When the initial uptake of WCl5 after the inhibitor bis(dimethylamino)dimethylsilane (100 Pa; a full layer wherever it stays) on bare W(110) versus amorphous SiO2 with 4.1 OH per nm² (precursor at 10 Pa) is calculated with transition-state theory on rev-vdW-DF2//r2SCAN+rVV10 (no better than guessing on published processes) (remark: this method missed its lab check on sticking probabilities; first steps on ideal surfaces, not a film's selectivity; one patch of a glass that a learned potential made; the slab has a lower form; this approach missed its lab check on selectivity; uptake on W(110) is rough), the lg of the substrate-to-substrate uptake rate ratio, W(110) divided by SiO2, T = 250 °C is 7.2.